compound & system & theory & remark & result \\
\hline
Zr segregant at the Ta-terminated Cu(111)/WC-type TaN(0001) coincidence interface & substitution at the most compressed Cu site, coverage one solute per 0.66 nm², 4 and 3 surface cells matched, relative rotation 30°, TaN strained -0.6% and -0.6% & r2SCAN meta-GGA & not checked against measurements; an idealized interface, with no sites tried inside the TaN & impurity segregation energy with respect to the substitutional position in bulk Cu (negative = attractive) -0.14 eV \\
Al at the Σ13 (431)[1̄11] STGB in fcc Cu & Cu substitutional site, 1.6 Å off the boundary plane, 1 solute/0.98 nm² & r2SCAN meta-GGA & this method missed its lab check & impurity segregation energy with respect to the substitutional position in bulk Cu (negative = attractive) -0.08 eV \\
ruthenium at the coincidence-lattice interface between Cu(111) and the C-terminated (1̄1̄1̄) face of cubic 3C-SiC & areal solute density 1/0.72 nm⁻², commensurate 13:9 surface cells, θ = 13.9°, ε(SiC) = -1.4%, -1.4% & DFT (PBEsol) & not checked against measurements; an idealized interface, with no sites tried inside the SiC & ΔE_seg for the most stable segregation site, bulk Cu substitutional reference (negative = attractive) -0.15 eV \\
Cl at the coincidence-site-lattice (CSL) interface of Cu(111) and trigonal Ta₂N(0001) with Ta termination & solute on an Cu site 1.0 Å from the interface, one per 0.72 nm², 13:9 cell match, 13.9° rotation, Ta₂N strain -1.2% and -1.2% & r2SCAN meta-GGA & not checked against measurements; an idealized interface, with no sites tried inside the Ta2N & impurity segregation energy with respect to the substitutional position in bulk Cu (negative = attractive) -0.10 eV \\
Ge at the coincidence interface of Cu(111) with Ru(0001) & one solute atom per 0.72 nm², matched at 13:12 surface cells, rotated by 16.1°, Ru strained by -2.7% and -2.7% & DFT (PBEsol) & not checked against measurements; an idealized interface, with no sites tried inside the Ru & ΔE_seg for the most stable segregation site, bulk Cu substitutional reference (negative = attractive) -0.41 eV \\
Ru at the Cu(001)/TiN(001) coincidence interface & solute at the most open of the Cu sites, 0.83 nm² of interface per solute, matching 13:9 surface unit cells, rotated 33.7°, TiN at 1.5% and 1.5% strain & r2SCAN meta-GGA & not checked against measurements; an idealized interface, with no sites tried inside the TiN & impurity segregation energy with respect to the substitutional position in bulk Cu (negative = attractive) -0.40 eV \\
interfacial Pd in the Cu(111)/SiO₂(0001) coincidence interface (crystalline SiO₂, α-quartz structure, O-terminated) & substitution at the most compressed Cu site, coverage one solute per 0.66 nm², 4 and 1 surface cells matched, relative rotation 0°, SiO₂ strained 2.8% and 2.8% & r2SCAN meta-GGA & not checked against measurements; an idealized interface, with no sites tried inside the SiO2 & impurity segregation energy with respect to the substitutional position in bulk Cu (negative = attractive) 0.08 eV \\
Cl at the coincidence interface of Cu(111) with N-terminated wurtzite AlN(000-1) & one solute atom per 0.72 nm², matched at 13:9 surface cells, rotated by 13.9°, AlN strained by -2.2% and -2.2% & DFT (PBEsol) & not checked against measurements; an idealized interface, with no sites tried inside the AlN & ΔE_seg for the most stable segregation site, bulk Cu substitutional reference (negative = attractive) -1.41 eV \\